Simulation summary

Q: What does DFT (LDA) give for a neutral selenium-on-lead antisite defect in PbSe [P-3m1, no. 164] (36-atom simulation cell, Pb-rich chemical potentials) (remark: doubtful: the cell's symmetry or starting geometry may have kept it from a lower structure)?
A: The defect formation energy is 3.2 eV.

Task: estimate the DFT-PBEsol result for a neutral Sn interstitial in Pb4Cd3SnSe8 [Pm] (32-atom cell, from the pure elements) (remark: doubtful: a label or description may not fit the structure that was computed).
Answer: defect formation energy 1.7 eV

Q: What does r2SCAN+D3(BJ) give for a neutral sulfur self-interstitial in Hf3S4Se2 [P31m, no. 157] (vs. pure elements, 27 atoms/cell)?
A: The defect formation energy is 1.5 eV.

Q: What does DFT-PBEsol give for a neutral nitrogen vacancy (site 4 of 7) in HfZr4Nb2N7 [Cm, no. 8] (vs. pure elements, 42 atoms/cell)?
A: The defect formation energy is 2.5 eV.

Q: What does SG4 give for a neutral Mg vacancy in Ba3Mg2Al7 [C2/m] (36-atom cell, from the pure elements) (remark: doubtful: it includes the strain energy of another functional's geometry)?
A: The defect formation energy is 1.2 eV.

Task: estimate the DFT-PBEsol result for the neutral boron interstitial in SrGa6 [P4/mmm, no. 123] (28-atom simulation cell, Ga-rich chemical potentials).
Answer: defect formation energy 3.0 eV

Task: estimate the DFT-r2SCAN result for the neutral hydrogen interstitial in bcc Sr (vs. pure elements, 32 atoms/cell).
Answer: defect formation energy -0.8 eV

Task: estimate the vdW-DF-cx result for a neutral copper vacancy in AuAgCu2 [P4/mmm, no. 123] (vs. pure elements, 32 atoms/cell) (remark: doubtful: it includes the strain energy of another functional's geometry).
Answer: defect formation energy 0.9 eV

Q: What does PET-OMAD-S (machine-learned potential) give for a neutral tellurium-on-titanium antisite defect (next to 6 Se) in Hf3Ti2Se9Te [P3m1, no. 156] (vs. pure elements, 45 atoms/cell) (remark: doubtful: it includes the strain energy of another functional's geometry)?
A: The defect formation energy is 3.3 eV.

Task: estimate the MACE-MPA-0 (machine-learned potential) result for a neutral phosphorus vacancy in K3BP2 [C2/c, no. 15] (vs. pure elements, 24 atoms/cell).
Answer: defect formation energy 3.0 eV

Q: What does DFT-r2SCAN give for a neutral palladium-on-iridium antisite defect in IrPd3 [I4/mmm, no. 139] (32-atom simulation cell, Ir-rich chemical potentials)?
A: The defect formation energy is -0.9 eV.

Q: What does PET-MAD-S 1.6 (machine-learned potential) give for a neutral Sc interstitial in Mg2Sc3Hf [P4/mmm] (24-atom cell, from the pure elements)?
A: The defect formation energy is 2.8 eV.

Q: What does PET-OMat-S (machine-learned potential) give for a neutral nitrogen vacancy in RhCo3N [Pm-3m, no. 221] (vs. pure elements, 40 atoms/cell)?
A: The defect formation energy is 0.1 eV.

Q: What does DFT-r2SCAN give for a neutral copper vacancy (11-fold site) in CaCu8As4 [I4/m, no. 87] (vs. pure elements, 26 atoms/cell)?
A: The defect formation energy is 0.4 eV.

Task: estimate the DFT-PBEsol result for a neutral palladium vacancy (site 3 of 5) in MnPd14Ag [P4/mmm, no. 123] (vs. pure elements, 32 atoms/cell).
Answer: defect formation energy 1.6 eV

Q: What does DFT-PBEsol give for a neutral iridium vacancy (site 3 of 4) in Sr3YIr8 [Cm, no. 8] (vs. pure elements, 36 atoms/cell)?
A: The defect formation energy is 1.5 eV.

Q: What does BEEF-vdW give for a neutral molybdenum-on-hafnium antisite defect in HfTiMoSi6 [P2, no. 3] (vs. pure elements, 36 atoms/cell) (remark: doubtful: it includes the strain energy of another functional's geometry)?
A: The defect formation energy is -0.1 eV.

Task: estimate the DFT (LDA) result for a neutral antimony vacancy (4-fold site) in Sr2Ni4SnSb3 [P-4m2, no. 115] (vs. pure elements, 30 atoms/cell) (remark: doubtful: it includes the strain energy of another functional's geometry).
Answer: defect formation energy 2.5 eV

Task: estimate the DFT-PBEsol result for a neutral molybdenum-on-titanium antisite defect in TiMoNi2Al4 [Pmm2, no. 25] (vs. pure elements, 32 atoms/cell).
Answer: defect formation energy 0.6 eV

Task: estimate the optB88-vdW result for a neutral Ta vacancy (site 2 of 2) in Ta2W2SSe7 [P3m1] (48-atom cell, from the pure elements) (remark: doubtful: it includes the strain energy of another functional's geometry).
Answer: defect formation energy 3.4 eV

Q: What does DFT-PBEsol give for a neutral oxygen self-interstitial in gillardite (H6Cu3NiO6Cl2) (vs. pure elements, 36 atoms/cell) (remark: doubtful)?
A: The defect formation energy is 0.8 eV.

Q: What does DFT (LDA) give for a neutral thallium vacancy in OsTlCl6 [R-3m, no. 166] (vs. pure elements, 32 atoms/cell) (remark: doubtful: it includes the strain energy of another functional's geometry)?
A: The defect formation energy is 2.5 eV.

Q: What does DFT-r2SCAN give for a neutral aluminum-on-arsenic antisite defect in In3AlP2As2 [C2, no. 5] (vs. pure elements, 32 atoms/cell) (remark: doubtful)?
A: The defect formation energy is 3.0 eV.

Q: What does SevenNet-0 (machine-learned potential) give for a neutral potassium vacancy (site 2 of 2) in K2SrThS4 [P2/m, no. 10] (vs. pure elements, 48 atoms/cell)?
A: The defect formation energy is 2.5 eV.